| compound | space group | system | theory | theoretical smallest direct gap [eV] |
|---|---|---|---|---|
| CuPt-ordered GaAlAs2 | R3m | (11-20) surface, 4.0 Å film | HSE06@PBE | 2.555 |